DFT results

[r2SCAN+rVV10] WO3 (amorphous), reaction W-O + H2S → W-SH + H-O of one molecule with one W-O bond, at a single typical bond 2.02 Å long, where the attacked tungsten has 5 W–O bonds and the leaving oxygen has 2 O–W bonds 170° apart, ahead of the molecule's arrival (remark: a learned potential made the glass; its cells are open ones, with large voids): net charge on the attacked W by Bader partitioning = 2.90 e, QTAIM charge of the leaving O atom = -1.07 e